r2SCAN+rVV10 gives the reaction Si-O + HBr → Si-Br + H-O of one molecule with one Si-O bond in Si2N2O in non-crystalline form (at one 1.64 Å bond picked as typical, with the attacked Si bonded to 1 O and 3 N, and the leaving O to 2 Si at an angle of 126° to the bond, before the molecule comes) (remark: a learned potential made the glass) a q_Bader(attacked Si) of 3.12 e and an atoms-in-molecules (AIM) net charge of the leaving oxygen of -1.63 e.
r2SCAN+rVV10 gives the reaction Si-OH + NH3 → Si-NH2 + H2O of one molecule with one Si-OH bond in amorphous SiO2 containing one OH for every six silicon atoms (simulated as Si36O75H6) (at one 1.61 Å bond picked for a low transition state, with the attacked Si bonded to 4 O, and the leaving O to 1 H and 1 Si at an angle of 125° to the bond, at the transition state) (remark: the glass is a bond-switching model) a q_Bader(attacked Si) of 3.23 e, an atoms-in-molecules (AIM) net charge of the leaving oxygen of -1.33 e, a QTAIM charge of the molecule's N atom of -1.50 e and a QTAIM charge of the transferred H atom of 0.53 e.
r2SCAN+rVV10 predicts that the reaction Si-O + H2 → Si-H + H-O of one molecule with one Si-O bond in FSG (SiOF) with 7 at.% F (modeled as Si36F8O68) (at one 1.62 Å bond picked for a low transition state, with the attacked Si bonded to 1 F and 3 O, and the leaving O to 2 Si at an angle of 135° to the bond, before the molecule comes) (remark: the glass is a bond-switching model) has a q_Bader(attacked Si) of 3.28 e and an atoms-in-molecules (AIM) net charge of the leaving oxygen of -1.63 e.
r2SCAN+rVV10 gives the reaction Si-O + HBr → Si-Br + H-O of one molecule with one Si-O bond in OSG network (SiCOH) of composition Si32C16O48H32 whose bridging units are 25% CH2 (at one 1.63 Å bond picked for a low transition state, with the attacked Si bonded to 3 O and 1 C, and the leaving O to 2 Si at an angle of 130° to the bond, before the molecule comes) (remark: the glass is a bond-switching model) a q_Bader(attacked Si) of 3.15 e and an atoms-in-molecules (AIM) net charge of the leaving oxygen of -1.63 e.
r2SCAN+rVV10 predicts that the reaction Si-O + H2O → Si-OH + H-O of one molecule with one Si-O bond in Zn2SiO4 in non-crystalline form (at one 1.62 Å bond picked as typical, with the attacked Si bonded to 4 O, and the leaving O to 1 Si and 2 Zn at angles of 120° and 141° to the bond, before the molecule comes) (remark: a learned potential made the glass) has a q_Bader(attacked Si) of 3.23 e and an atoms-in-molecules (AIM) net charge of the leaving oxygen of -1.49 e.
r2SCAN+rVV10 gives the reaction Si-N + HF → Si-F + H-N of one molecule with one Si-N bond in amorphous SiOCN (hydrogen content 11 at.%, cell composition Si40O40N18C10H14) (at one 1.72 Å bond picked as typical, with the attacked Si bonded to 2 O and 2 N, and the leaving N to 3 Si at angles of 122° and 127° to the bond, in the product) (remark: the glass is a bond-switching model; the attacked bond doesn't fully break) a q_Bader(attacked Si) of 3.20 e, an atoms-in-molecules (AIM) net charge of the leaving nitrogen of -2.01 e, a QTAIM charge of the molecule's F atom of -0.86 e and a QTAIM charge of the transferred H atom of 0.48 e.
r2SCAN+rVV10 gives the reaction Si-O + H2 → Si-H + H-O of one molecule with one Si-O bond in HfSiO4 in non-crystalline form (at one 1.62 Å bond picked as typical, with the attacked Si bonded to 4 O, and the leaving O to 2 Si at an angle of 133° to the bond, at the transition state) (remark: a learned potential made the glass) a q_Bader(attacked Si) of 3.20 e, an atoms-in-molecules (AIM) net charge of the leaving oxygen of -1.49 e, a partial charge (Bader) on the attacking H of the molecule of -0.55 e and a QTAIM charge of the transferred H atom of 0.48 e.
r2SCAN+rVV10 predicts that the reaction Si-O + HBr → Si-Br + H-O of one molecule with one Si-O bond in Si22C22O33H66 supercell representing low-k OSG (SiCOH) with one terminal methyl per Si (at one 1.64 Å bond picked for a low transition state, with the attacked Si bonded to O at 1.61, O at 1.64, O at 1.64 and C at 1.84 Å, and the leaving O to 2 Si at an angle of 127° to the bond, with the molecule beside it, before it reacts) (remark: the glass is a bond-switching model) has a q_Bader(attacked Si) of 3.15 e, an atoms-in-molecules (AIM) net charge of the leaving oxygen of -1.62 e, a QTAIM charge of the molecule's Br atom of -0.28 e and a QTAIM charge of the transferred H atom of 0.26 e.
r2SCAN+rVV10 predicts that the reaction Si-CH3 + H2 → Si-H + CH4 of one molecule with one Si-CH3 bond in porous organosilicate glass (SiCOH) with two methyl groups to three Si (modelled as Si27C18O45H54) (at one 1.83 Å bond picked as typical, with the attacked Si bonded to 3 O and 1 C, and the leaving C to 3 H and 1 Si at angles of 110°, 110° and 112° to the bond, in the product) (remark: the glass is a bond-switching model) has a q_Bader(attacked Si) of 3.13 e and a partial charge (Bader) on the attacking H of the molecule of -0.66 e.
r2SCAN+rVV10 predicts that the reaction Si-O + H2 → Si-H + H-O of one molecule with one Si-O bond in P-doped amorphous SiO2 (PSG) with eight Si atoms for every P atom (simulation cell Si32P4O74) (at one 1.63 Å bond picked for a low product, with the attacked Si bonded to 4 O, and the leaving O to 2 Si at an angle of 156° to the bond, before the molecule comes) (remark: the glass is a bond-switching model) has a q_Bader(attacked Si) of 3.27 e and an atoms-in-molecules (AIM) net charge of the leaving oxygen of -1.64 e.
r2SCAN+rVV10 predicts that the reaction Si-CH3 + H2S → Si-SH + CH4 of one molecule with one Si-CH3 bond in hydrogenated amorphous silicon carbonitride (SiCN:H) with 39% H (modelled as Si36N22C28H54) (at one 1.87 Å bond picked for a low transition state, with the attacked Si bonded to 1 N and 3 C, and the leaving C to 3 H and 1 Si at angles of 111°, 111° and 112° to the bond, in the product) (remark: the glass is a bond-switching model) has a q_Bader(attacked Si) of 2.83 e and a QTAIM charge of the molecule's S atom of -0.67 e.
r2SCAN+rVV10 gives the reaction Si-O + H2O → Si-OH + H-O of one molecule with one Si-O bond in MgSiO3 in non-crystalline form (at one 1.55 Å bond picked for a low transition state, with the attacked Si bonded to 4 O, and the leaving O to 1 Si and 1 Mg at an angle of 151° to the bond, at the transition state) (remark: a learned potential made the glass; other bonds change too; the attacked bond doesn't fully break) a q_Bader(attacked Si) of 3.23 e, an atoms-in-molecules (AIM) net charge of the leaving oxygen of -1.54 e, a QTAIM charge of the molecule's O atom of -1.37 e and a QTAIM charge of the transferred H atom of 0.66 e.
r2SCAN+rVV10 gives the reaction Si-O + NH3 → Si-NH2 + H-O of one molecule with one Si-O bond in Si40O70 model of amorphous SiOₓ with x = 1.75 (at one 1.63 Å bond picked as typical, with the attacked Si bonded to 3 O and 1 Si, and the leaving O to 2 Si at an angle of 144° to the bond, at the transition state) (remark: the glass is a bond-switching model) a q_Bader(attacked Si) of 2.70 e, an atoms-in-molecules (AIM) net charge of the leaving oxygen of -1.50 e, a QTAIM charge of the molecule's N atom of -1.55 e and a QTAIM charge of the transferred H atom of 0.63 e.
r2SCAN+rVV10 predicts that the reaction Si-H + H2O → Si-OH + H2 of one molecule with one Si-H bond in amorphous SiC:H dielectric whose H atomic fraction is 42% (represented by Si40C44H60) (at one 1.49 Å bond picked for a low product, with the attacked Si bonded to 1 H and 3 C, and the leaving H to 1 Si, with the molecule beside it, before it reacts) (remark: the glass is a bond-switching model) has a q_Bader(attacked Si) of 2.74 e, an atoms-in-molecules (AIM) net charge of the leaving hydrogen of -0.67 e, a QTAIM charge of the molecule's O atom of -1.25 e and a QTAIM charge of the transferred H atom of 0.60 e.
r2SCAN+rVV10 gives the reaction Si-Si + HF → Si-F + H-Si of one molecule with one Si-Si bond in amorphous SiOₓ with x = 1.5 (modelled as Si44O66) (at one 2.33 Å bond picked as typical, with the attacked Si bonded to 1 O and 3 Si, and the leaving Si to 3 O and 1 Si at angles of 105°, 110° and 115° to the bond, with the molecule beside it, before it reacts) (remark: the glass is a bond-switching model) a q_Bader(attacked Si) of 1.19 e, an atoms-in-molecules (AIM) net charge of the leaving silicon of 2.09 e, a QTAIM charge of the molecule's F atom of -0.81 e and a QTAIM charge of the transferred H atom of 0.74 e.
r2SCAN+rVV10 gives the reaction Si-N + NH3 → Si-NH2 + H-N of one molecule with one Si-N bond in amorphous SiBCN with 8% H (modelled as Si28B24N54C8H10) (at one 1.84 Å bond picked for a low transition state and for a low product, with the attacked Si bonded to 4 N, and the leaving N to 3 Si at angles of 108° and 129° to the bond, before the molecule comes) (remark: the glass is a bond-switching model) a q_Bader(attacked Si) of 3.05 e and an atoms-in-molecules (AIM) net charge of the leaving nitrogen of -2.28 e.
r2SCAN+rVV10 predicts that the reaction Si-O + HF → Si-F + H-O of one molecule with one Si-O bond in amorphous SiO2 (at one 1.62 Å bond picked for a low transition state, with the attacked Si bonded to 4 O, and the leaving O to 2 Si at an angle of 128° to the bond, with the molecule beside it, before it reacts) (remark: a learned potential made the glass) has a q_Bader(attacked Si) of 3.26 e, an atoms-in-molecules (AIM) net charge of the leaving oxygen of -1.62 e, a QTAIM charge of the molecule's F atom of -0.79 e and a QTAIM charge of the transferred H atom of 0.76 e.
r2SCAN+rVV10 predicts that the reaction Si-H + H2O → Si-OH + H2 of one molecule with one Si-H bond in Si-rich hydrogenated amorphous silicon nitride (a-SiN:H, 13 at.% H, Si52N56H16 supercell) (at one 1.49 Å bond picked as typical, with the attacked Si bonded to 1 H, 1 N and 2 Si, and the leaving H to 1 Si, at the transition state) (remark: the glass is a bond-switching model) has a q_Bader(attacked Si) of 1.80 e, an atoms-in-molecules (AIM) net charge of the leaving hydrogen of -0.59 e, a QTAIM charge of the molecule's O atom of -1.38 e and a QTAIM charge of the transferred H atom of 0.50 e.
r2SCAN+rVV10 gives the reaction Si-O + H2O → Si-OH + H-O of one molecule with one Si-O bond in ZrSiO4 in non-crystalline form (at one 1.64 Å bond picked for a low transition state, with the attacked Si bonded to 4 O, and the leaving O to 1 Si and 2 Zr at angles of 100° and 137° to the bond, at the transition state) (remark: a learned potential made the glass; other bonds change too; the highest of 2 saddles; the attacked bond doesn't fully break) a q_Bader(attacked Si) of 3.22 e, an atoms-in-molecules (AIM) net charge of the leaving oxygen of -1.49 e, a QTAIM charge of the molecule's O atom of -1.30 e and a QTAIM charge of the transferred H atom of 0.65 e.
r2SCAN+rVV10 gives the reaction Si-O + NH3 → Si-NH2 + H-O of one molecule with one Si-O bond in amorphous silicon oxycarbide with 9% C and no H (modelled as Si42C10O64) (at one 1.61 Å bond picked as typical, with the attacked Si bonded to 4 O, and the leaving O to 2 Si at an angle of 122° to the bond, at the transition state) (remark: the glass is a bond-switching model) a q_Bader(attacked Si) of 3.23 e, an atoms-in-molecules (AIM) net charge of the leaving oxygen of -1.55 e, a QTAIM charge of the molecule's N atom of -1.56 e and a QTAIM charge of the transferred H atom of 0.64 e.
r2SCAN+rVV10 gives the reaction Si-O + HF → Si-F + H-O of one molecule with one Si-O bond in amorphous Al2SiO5 (at one 1.58 Å bond picked for a low transition state, with the attacked Si bonded to 4 O, and the leaving O to 1 Si and 1 Al at an angle of 142° to the bond, at the transition state) (remark: a learned potential made the glass; other bonds change too; the highest of 4 saddles; the H passes by way of another atom; the attacked bond doesn't fully break) a q_Bader(attacked Si) of 3.23 e, an atoms-in-molecules (AIM) net charge of the leaving oxygen of -1.51 e, a QTAIM charge of the molecule's F atom of -0.88 e and a QTAIM charge of the transferred H atom of 0.69 e.
r2SCAN+rVV10 predicts that the reaction Si-O + H2O → Si-OH + H-O of one molecule with one Si-O bond in borophosphosilicate glass (Si28B6P4O75, B:P:Si = 3:2:14) (at one 1.66 Å bond picked for a low transition state, with the attacked Si bonded to 4 O, and the leaving O to 1 P and 1 Si at an angle of 123° to the bond, in the product) (remark: the glass is a bond-switching model; other bonds change too; the molecule splits at another bond first) has a q_Bader(attacked Si) of 3.25 e, an atoms-in-molecules (AIM) net charge of the leaving oxygen of -1.47 e, a QTAIM charge of the molecule's O atom of -1.49 e and a QTAIM charge of the transferred H atom of 0.70 e.
r2SCAN+rVV10 predicts that the reaction Si-N + NH3 → Si-NH2 + H-N of one molecule with one Si-N bond in hydrogenated amorphous silicon carbon nitride (SiCN:H) with 21 at.% H (model composition Si46N32C26H28) (at one 1.79 Å bond picked for a low transition state and for a low product, with the attacked Si bonded to 1 H and 3 N, and the leaving N to 3 Si at angles of 89° and 120° to the bond, with the molecule beside it, before it reacts) (remark: the glass is a bond-switching model) has a q_Bader(attacked Si) of 3.01 e, an atoms-in-molecules (AIM) net charge of the leaving nitrogen of -2.26 e, a QTAIM charge of the molecule's N atom of -1.40 e and a QTAIM charge of the transferred H atom of 0.50 e.
r2SCAN+rVV10 gives the reaction Si-N + HF → Si-F + H-N of one molecule with one Si-N bond in hydrogenated amorphous silicon nitride (SiN:H) with 20% H (modelled as Si44N62H26) (at one 1.86 Å bond picked for a low product, with the attacked Si bonded to 4 N, and the leaving N to 3 Si at angles of 120° and 128° to the bond, at the transition state) (remark: the glass is a bond-switching model) a q_Bader(attacked Si) of 3.03 e, an atoms-in-molecules (AIM) net charge of the leaving nitrogen of -2.15 e, a QTAIM charge of the molecule's F atom of -0.80 e and a QTAIM charge of the transferred H atom of 0.58 e.
r2SCAN+rVV10 predicts that the reaction Si-O + H2O → Si-OH + H-O of one molecule with one Si-O bond in La2Si2O7 in non-crystalline form (at one 1.64 Å bond picked as typical, with the attacked Si bonded to 4 O, and the leaving O to 1 Si and 2 La at angles of 95° and 118° to the bond, at the transition state) (remark: a learned potential made the glass; other bonds change too; the highest of 3 saddles; a higher saddle may lie on the way) has a q_Bader(attacked Si) of 3.19 e, an atoms-in-molecules (AIM) net charge of the leaving oxygen of -1.36 e, a QTAIM charge of the molecule's O atom of -1.41 e and a QTAIM charge of the transferred H atom of 0.63 e.
r2SCAN+rVV10 predicts that the reaction Si-O + HF → Si-F + H-O of one molecule with one Si-O bond in borosilicate glass with a 4:15 molar ratio of boron to silicon (model composition Si30B8O72) (at one 1.63 Å bond picked for a low product, with the attacked Si bonded to 4 O, and the leaving O to 1 B and 1 Si at an angle of 137° to the bond, before the molecule comes) (remark: the glass is a bond-switching model) has a q_Bader(attacked Si) of 3.27 e and an atoms-in-molecules (AIM) net charge of the leaving oxygen of -1.62 e.
r2SCAN+rVV10 gives the reaction Si-Si + H2 → Si-H + H-Si of one molecule with one Si-Si bond in a-Si:H supercell of composition H12Si108 (hydrogen atomic fraction 10%) (at one 2.44 Å bond picked as typical, with the attacked Si bonded to 4 Si, and the leaving Si to 4 Si at angles of 99°, 107° and 132° to the bond, before the molecule comes) (remark: a learned potential made the glass) a q_Bader(attacked Si) of -0.02 e and an atoms-in-molecules (AIM) net charge of the leaving silicon of -0.04 e.
r2SCAN+rVV10 predicts that the reaction Si-N + NH3 → Si-NH2 + H-N of one molecule with one Si-N bond in amorphous Hf2Si2O5N2 (at one 1.69 Å bond picked as typical, with the attacked Si bonded to 2 O and 2 N, and the leaving N to 3 Si at angles of 120° and 151° to the bond, at the transition state) (remark: a learned potential made the glass; other bonds change too; the attacked bond doesn't fully break) has a q_Bader(attacked Si) of 3.13 e, an atoms-in-molecules (AIM) net charge of the leaving nitrogen of -2.14 e, a QTAIM charge of the molecule's N atom of -1.53 e and a QTAIM charge of the transferred H atom of 0.49 e.
r2SCAN+rVV10 gives the reaction Si-O + H2O → Si-OH + H-O of one molecule with one Si-O bond in Y2Si2O7 in non-crystalline form (at one 1.62 Å bond picked for a low transition state, with the attacked Si bonded to 4 O, and the leaving O to 1 Si and 2 Y at angles of 94° and 126° to the bond, at the transition state) (remark: a learned potential made the glass; other bonds change too; the attacked bond doesn't fully break) a q_Bader(attacked Si) of 3.21 e, an atoms-in-molecules (AIM) net charge of the leaving oxygen of -1.49 e, a QTAIM charge of the molecule's O atom of -1.38 e and a QTAIM charge of the transferred H atom of 0.66 e.